{"formula": "Ca₄In₂N", "sg": "I4₁/amd, no. 141", "xc": "DFT (r2SCAN)", "permittivity at 633 nm (ε1)": 4.4, "permittivity at 633 nm (ε2)": 19}
{"formula": "Ni₄InSe₈", "sg": "F4̄3m, no. 216", "xc": "DFT (r2SCAN)", "remark": "metallic, and in good metals electrons carry most of the heat", "bulk over shear modulus": 2.54, "longitudinal sound speed [km/s]": 3.96, "transverse sound speed [km/s]": 2.01, "mean sound speed [km/s]": 2.25, "Debye temperature [K]": 242, "minimum lattice thermal conductivity [W/(m K)]": 0.58}